With revPBE, we obtain for Na4MnNiCl8 (P2/m) (remark: doubtful: it includes the strain energy of another functional's geometry) an energy of mixing from Na2MnCl4 and Na2NiCl4 in the Pbam structure of 1.004 meV/atom.